Compound  Symmetry  System  Method  Remark  Result
Ti2CN  I41/amd, No. 141  Na interstitial, ordered alloy  RPBE on r2SCAN geometries  not checked against measurements  solution energy (against bulk Na) 9.66 eV
BiSbTe3  P2/m, No. 10  H on the Te site, ordered alloy, 2n, first shell of 1 Sb plus 2 Bi averaging 3.04 Å, optimal growth conditions for this defect, elemental-referenced chemical potentials -0.71 eV for H and -0.22 eV for Te  r2SCAN+rVV10 with HSE06 band edges  an unsure finite-size correction; not checked against measurements  formation energy with Fermi level at valence band top (charge -1) 2.68 eV
amorphous In-Ga-Zn oxide (In:Ga:Zn = 1:3:6)  -  Zn atom (bonded to 4 O; 3.68 Å from the defect) (the higher in shift of 2 such) at an O vacancy with one H 4.2 Å away (charge -1; as H on metal; the missing O was bonded to 1 Ga and 3 Zn; the metals nearest to the vacant site are Zn at 1.4 Å, Zn at 1.4 Å, Zn at 1.6 Å, Zn at 3.4 Å and Zn at 3.4 Å)  r²SCAN  not checked against measurements; a learned potential made the glass; metals trap two of the electrons, and in HSE06 such forms are almost never as stable as charge +1; without the cell's charged background, about 0.2 eV higher per unit of positive charge; with the core hole its sign may differ  initial-state Zn 1s binding-energy shift (relative to its element's mean in the defect-free film) 0.20 eV; initial-state Zn 1s binding-energy shift (relative to the same atom without the defect) 0.02 eV
amorphous multicomponent oxide with In, Ga and Zn cations in a mole ratio of 3:2:1  -  102 O atoms, no defects, quench #8  HSE06 on r2SCAN geometries  such values missed their lab check; a learned potential made the glass  mean size of the quadrupole coupling C_Q of ¹⁷O (over all) 3.89 MHz; mean size of the quadrupole coupling C_Q of ¹⁷O (over the 51 bonded to 3 metals) 5.07 MHz; mean size of the quadrupole coupling C_Q of ¹⁷O (over the 51 bonded to 4 metals) 2.71 MHz
substitutional S–V_Al pair diffusion along the Σ3 (111)[1-10] symmetric tilt grain boundary in CsCl-type RuAl  -  -  GGA-PBEsol  not checked against measurements; the defect's lowest form includes an antisite, and might come apart; not relaxed in its magnetic state  segregation energy from the same defect in bulk RuAl (negative if bound) -1.63 eV
β-Si3N4(0001) surface terminated with 6.0 NH2 and 6.0 NH per nm²  -  band of the umbrella of CH3 bonded to N (2 modes per cell) at the reacting site after the step N-Hf(NH2)(NMe2)2* + NH3 → N-Hf(NH2)2(NMe2)* + HNMe2 (earlier: Hf(NMe2)4 binds at N-H and loses NMe2 as HNMe2, then NH3 replaces the grafted group's NMe2 with NH2, releasing HNMe2), in-plane cell area of 1.5 nm²  GGA-PBEsol  not checked against measurements; another conformer than in r2SCAN+rVV10; the product may have lower forms; rough, from few k-points  infrared intensity (per cell, summed over both in-plane directions) 12 km/mol
HfSiO4  I41/amd  N on O's site next to P on Si's site, charge 0, atom: N with 1 P at 1.55 Å and 2 Hf at 2.11 to 2.21 Å, part of the defect  HSE06 ΔSCF on r2SCAN geometries  such values missed their lab check  core-level N 1s binding-energy shift (relative to N on O's site at charge -1) 1.34 eV
monoclinic ZrO2  -  complex of F on the O site and Al on the Zr site, charge +1, spin 1/2, on the O site with 3 Zr at a mean 2.09 Å, about C1 symmetry, nucleus: F with 2 Zr at 2.22 to 2.23 Å and 1 Al at 2.38 Å, part of the defect, 2.64 Å from the atom with the most spin  PBEsol on HSE06 geometries  a lower, rearranged state exists  net spin on the atom (in its Voronoi cell) 0.003 electrons
GaN  -  complex of a N interstitial and B on the Ga site, charge +3, Cs symmetry, local vibrational mode: the 2nd highest of 13  RPBE at r2SCAN's lattice  -  harmonic wavenumber 1177 cm-1
bare Ir(111) surface  -  band of the symmetric C-H stretch of CH3 bonded to C (2 modes per cell) at the reacting site after the step ZnEt* → Zn* + Et* (earlier: ZnEt2 dissociates at its bond to Et), in-plane cell area of 1.0 nm²  rev-vdW-DF2  not checked against measurements; the product may have lower forms  infrared intensity (per cell, field normal to the surface) 3.8 km/mol
bare (010) β-Ga2O3  -  surface Ga atom (bonded to 5 O, and to O of the adsorbate; 1.6 Å below the adsorbate-free surface's top heavy atom) beside intact adsorbed acetic acid, areal coverage of 0.73 per square nanometer  HSE06 ΔSCF on r2SCAN+rVV10 geometries  its lab check passed, but had no case like this; the surface is metastable, as it has a lower form; at best metastable, as a reacted form is lower; a bond of the surface opens  core-level Ga 2p3/2 binding-energy shift (relative to the substrate's own line) 0.05 eV
SrO  Fm-3m, No. 225  cleavage along the (211) plane, interlayer spacing 1.05 Å at the cut, mixed Sr/O termination on both faces  r²SCAN  on a k-mesh that may miss the band edges  theoretical band gap (at a rigid opening of 0.15 Å) 3.76 eV; theoretical band gap (at a rigid opening of 0.3 Å) 3.66 eV; theoretical band gap (at a rigid opening of 0.45 Å) 3.49 eV; theoretical band gap (at a rigid opening of 0.6 Å) 3.29 eV; theoretical band gap (at a rigid opening of 0.8 Å) 3.02 eV; theoretical band gap (at a rigid opening of 0.87 Å) 2.92 eV
SiO2/GaN (polar faces)  -  O atom (bonded to 2 Si at 1.62 to 1.64 Å with an angle of 128°; 4.0 Å from the defect's centre; 1.4 Å into the amorphous SiO2 from the interface at the N face (000-1) of GaN) at an O vacancy (charge +2; 1.3 Å into the amorphous SiO2 from the interface at the N face (000-1) of GaN) in a stack  PBEsol ΔSCF on HSE06 geometries  atoms' shifts narrowly missed their lab check; one small model of the interface; includes a wider rearrangement of the stack  core-level O 1s binding-energy shift (relative to the same atom without the defect) 1.19 eV; initial-state part of the O 1s shift (relative to the same atom without the defect) 1.41 eV; final-state (screening) part of the O 1s shift (relative to the same atom without the defect) -0.22 eV
bare Ru(0001)  -  band of the symmetric N-C stretch of CH3 bonded to N (one mode per cell) at the reacting site before the step NMe2* → MeN=CH2* + H* (earlier: NMe2 is adsorbed alone), 1.0 nm² cell  GGA-PBEsol  such values missed their lab check in r2SCAN+rVV10  harmonic wavenumber 926 cm-1
Al3Ir  P63/mmc, No. 194  freestanding 1.93-nm-thick (0001)-oriented thin film, 15 atomic planes, top and bottom Al-terminated, each 1.32 Å from the next Al/Ir plane as cut, 300 K, [11-20] transport direction, from projections on atom-centered spheres  r²SCAN  magnetic here, unlike the bulk, perhaps spuriously  share of the ballistic conductance (layer 7 from the top, Al) 0.8 %; share of the ballistic conductance (layer 8 from the top, Al/Ir) 12.0 %
a-In-Ga-O (cation ratio In:Ga = 2:1)  -  In atom (neighbours O at 2.12, 2.12, 2.17, 2.18 and 2.44 Å; H at 1.93 Å; nearest metal Ga at 3.06 Å; 1.93 Å from the defect) at interstitial H (charge -1; as H on metal; nearest metals In at 1.9 Å, In at 1.9 Å, Ga at 2.3 Å, In at 3.2 Å and Ga at 3.3 Å)  r2SCAN ΔSCF  not checked against measurements; a learned potential made the glass; usually not the lowest form at this charge; without the cell's charged background, about 0.2 eV higher per unit of positive charge  core-level In 3d binding-energy shift (relative to its element's mean in the defect-free film) -0.04 eV